With PBEsol, we obtain for Al₂Ga₄As₅P [Cm] an incompressibility of 72 GPa.
With PBEsol, we obtain for AlPt₂Mo₄Nb [P4̄m2] an incompressibility of 252 GPa.
Calculations on TiMnIrNi [Pmmm] with MACE-MPA-0 (machine-learned potential) (remark: not the ground state) yield an incompressibility of 187 GPa.
Calculations on Sr₂F₂ClBr [P4mm] with PBEsol yield an incompressibility of 48 GPa.